| Crystal | Case | Functional | Remark | Result |
|---|---|---|---|---|
| OH-terminated amorphous HfO2 (6.7 OH nm⁻²) | reaction Hf(NMe2)4 → Hf(NMe2)3* + NMe2* (Hf(NMe2)4 = tetrakis(dimethylamido)hafnium), 10 Pa gas pressure, 1.19 nm² cell | transition-state theory on HSE06-D3(BJ)//r²SCAN+rVV10 | r2SCAN+rVV10 missed its lab check on sticking probabilities; crowded by its periodic images; includes a rearrangement of the surface; one patch of a glass that a learned potential made; the product can fall back, so it assumes a further step that takes 1 s; with estimated vibrations | log10(net TOF / s⁻¹) at 150 °C, without competing reactions -11.5; log10(net TOF / s⁻¹) at 250 °C, without competing reactions -9.9; log10(net TOF / s⁻¹) at 350 °C, without competing reactions -11.5; log10(net TOF / s⁻¹) at 450 °C, without competing reactions -12.8 |
| hydroxylated m-ZrO2(-111) surface (4.5 bridging OH/nm²) | reaction C4H9O2* + H* → C4H10O2 at a full inhibitor layer of butanal (bound by butanal + H* → C4H9O*; 3.0 per nm²), supercell area of 1.33 nm² | transition-state theory on HSE06-D3(BJ)//r²SCAN+rVV10 | r2SCAN+rVV10 missed its lab check on layers' densities and losses; the reference surface relaxed to a lower form | log10(net TOF / s⁻¹) at 150 °C, without competing reactions -10.6; log10(net TOF / s⁻¹) at 250 °C, without competing reactions -5.0; log10(net TOF / s⁻¹) at 350 °C, without competing reactions -1.2; log10(net TOF / s⁻¹) at 450 °C, without competing reactions 1.5 |
| bare molybdenum(110) | reaction Hf(NMe2)4 → Hf(NMe2)3* + NMe2* (Hf(NMe2)4 = tetrakis(dimethylamido)hafnium) at a full inhibitor layer of pyridine (bound by pyridine → C5H4N* + ½ H2; 4.6 per nm²), less one molecule per cell,, 10 Pa gas pressure, 1.54 nm² cell | transition-state theory on r²SCAN+rVV10 | not checked against measurements; with estimated vibrations | log10(net TOF / s⁻¹) at 150 °C, without competing reactions -20.8; log10(net TOF / s⁻¹) at 250 °C, without competing reactions -18.0; log10(net TOF / s⁻¹) at 350 °C, without competing reactions -16.2 |
| bare tungsten(110) | reaction Ru(dmbd)(CO)3 → C9H9O3Ru* + H* (by C-H scission; Ru(dmbd)(CO)3 = tricarbonyl(2,3-dimethylbutadiene)ruthenium), 10 Pa gas pressure, 1.13 nm² cell | transition-state theory on rev-vdW-DF2//r²SCAN+rVV10 | this method missed its lab check on sticking probabilities; assumes that the H is carried off; with estimated vibrations | log10(net TOF / s⁻¹) at 150 °C, without competing reactions 3.0; log10(net TOF / s⁻¹) at 250 °C, without competing reactions 4.1; log10(net TOF / s⁻¹) at 350 °C, without competing reactions 4.1; log10(net TOF / s⁻¹) at 450 °C, without competing reactions 4.1 |